First-principles data

formula, space group, theory, result
GaIr₂YSi, P4/nmm, r2SCAN meta-GGA, resistivity times mean free path along worst axis 16.6 ×10⁻¹⁶ Ω m²
RhLa₂, Pnma, r2SCAN meta-GGA, resistivity times mean free path along worst axis 24.7 ×10⁻¹⁶ Ω m²
MnNi5Zn4, P4/mmm, r2SCAN meta-GGA, resistivity times mean free path along worst axis 14.2 ×10⁻¹⁶ Ω m²; spin polarisation of current 67 %
SnPt₂Hf₂, P4/mbm, r2SCAN meta-GGA, resistivity times mean free path along worst axis 28.0 ×10⁻¹⁶ Ω m²
Al₈Fe₄Eu, I4/mmm, r2SCAN meta-GGA, resistivity times mean free path along worst axis 23.2 ×10⁻¹⁶ Ω m²; spin polarisation of current 27 %
Ga₄La₃Ge₄, P2/m, r2SCAN meta-GGA, resistivity times mean free path along worst axis 138 ×10⁻¹⁶ Ω m²
Pt5Sn, C2/m, r2SCAN meta-GGA, resistivity times mean free path along worst axis 14.2 ×10⁻¹⁶ Ω m²
IrLa₂, Pnma, r2SCAN meta-GGA, resistivity times mean free path along worst axis 32.7 ×10⁻¹⁶ Ω m²
Zn₁₃Fe, C2/m, r2SCAN meta-GGA, resistivity times mean free path along worst axis 19.6 ×10⁻¹⁶ Ω m²; spin polarisation of current 48 %
AlCo₂Sc₈, C2/m, r2SCAN meta-GGA, resistivity times mean free path along worst axis 76.5 ×10⁻¹⁶ Ω m²
PtAg2, P-3m1, r2SCAN meta-GGA, resistivity times mean free path along worst axis 15.5 ×10⁻¹⁶ Ω m²
Au2InGa3, P-4m2, r2SCAN meta-GGA, resistivity times mean free path along worst axis 11.5 ×10⁻¹⁶ Ω m²
ZnNiZr, P6̄2m, r2SCAN meta-GGA, resistivity times mean free path along worst axis 16.9 ×10⁻¹⁶ Ω m²
CuRh₃Sr₂, R3̄m, r2SCAN meta-GGA, resistivity times mean free path along worst axis 157 ×10⁻¹⁶ Ω m²
Pd₄Rh₂W, C2/m, r2SCAN meta-GGA, resistivity times mean free path along worst axis 13.0 ×10⁻¹⁶ Ω m²
Pt₃CaGe, P4mm, r2SCAN meta-GGA, resistivity times mean free path along worst axis 23.3 ×10⁻¹⁶ Ω m²
Pt₂VMg, P4/mmm, r2SCAN meta-GGA, resistivity times mean free path along worst axis 19.3 ×10⁻¹⁶ Ω m²
IrTi₃O, I4/mcm, r2SCAN meta-GGA, resistivity times mean free path along worst axis 25.6 ×10⁻¹⁶ Ω m²
RhPt3Zn4, P4/mmm, r2SCAN meta-GGA, resistivity times mean free path along worst axis 19.7 ×10⁻¹⁶ Ω m²
SrMgCuGe2, I-4m2, r2SCAN meta-GGA, resistivity times mean free path along worst axis 25.2 ×10⁻¹⁶ Ω m²
Sn₂CuPdSr, I4̄m2, r2SCAN meta-GGA, resistivity times mean free path along worst axis 13.6 ×10⁻¹⁶ Ω m²
Sr3Pt2Sn4, C2/m, r2SCAN meta-GGA, resistivity times mean free path along worst axis 64.4 ×10⁻¹⁶ Ω m²
Fe₉Mo₂Nb, R3̄m, r2SCAN meta-GGA, resistivity times mean free path along worst axis 15.5 ×10⁻¹⁶ Ω m²; spin polarisation of current 28 %
Co₃GeSe₅, P2/m, r2SCAN meta-GGA, resistivity times mean free path along worst axis 84.0 ×10⁻¹⁶ Ω m²; spin polarisation of current 76 %